Calculated properties

MgYRh<sub>2</sub>SnSi (C2/m, no. 12) by PET-OMat-S (machine-learned potential) → G<sub>H</sub> 48.25 GPa, modulus of elasticity (Hill average) 124.2 GPa, largest normal-mode wavenumber at the simulation cell's Brillouin-zone center 356.3 cm-1, excess enthalpy over a mechanical mixture of P-3m1 MgYRh<sub>2</sub>Sn<sub>2</sub> and P-3m1 MgYRh<sub>2</sub>Si<sub>2</sub> -19.27 meV atom⁻¹, Poisson's ratio (Voigt–Reuss–Hill average) 0.287, speed of sound (longitudinal, polycrystalline) 4.827 km s⁻¹
Y<sub>5</sub>Au<sub>4</sub>Al (110) surface (P4/mmm, no. 123), t<sub>film</sub> = 10.1 Å by r2SCAN → average nearest-neighbor distance 2.977 Å, slab thickness d between the centres of the outermost atoms 7.737 Å, min. internuclear distance 2.917 Å
Sc4TiSb5 (I4/mmm), (100) surface, 8.1 Å film by HSE06 (remark: doubtful: it includes the strain energy of another functional's geometry) → surface energy 1.06 J/m2
FeRh<sub>4</sub>Ni (Pm, no. 6) by PBEsol+DMFT → max. long-lived d moment (PM state) 2.501 Bohr magnetons, highest instantaneous on-site magnetic moment of the d electrons 2.796 Bohr magnetons
CuBSSe (010) surface (Cc, no. 9), t<sub>film</sub> = 14.4 Å by HISS → calculated lowest direct band-gap energy E<sub>dir</sub> 2.884 eV
CaLa<sub>2</sub>Bi<sub>9</sub> (P4/mmm, no. 123), neutral Bi self-interstitial, calculated in a cell of 24 atoms by HSE06 (remark: doubtful) → DOS near E<sub>F</sub> (about ±0.4 eV) 0.391 states/eV per atom
WMoS<sub>3</sub>Se (Pmc2<sub>1</sub>, no. 26), 2D form, 2-layer stack by HSE06+D3 (remark: doubtful) → electron affinity 4.34 eV
Ga<sub>2</sub>Te<sub>4</sub>Se (C2/m, no. 12) by r2SCAN+D3(BJ) → bulk elastic modulus 21 GPa